Computed values

Calculations on an O atom (bonded to 1 Ga and 2 Zn at 1.82 to 1.97 Å) in a-InGaZnO$_{4}$ (cooling rate 270 K/ps) (defect-free, quenched sample 2) with r2SCAN with semicore states (remark: such values missed their lab check; a learned potential made the glass) yield a quadrupole coupling C_Q of ¹⁷O of 4.44 MHz.
Calculations on an O atom (bonded to 2 In and 1 Ga at 1.88 to 2.16 Å) in amorphous In-Ga-Zn-O (In:Ga:Zn = 1:1:2) (defect-free, quenched sample 3) with LAK on r2SCAN geometries (remark: such values missed their lab check; a learned potential made the glass) yield a quadrupole coupling C_Q of ¹⁷O of 3.04 MHz.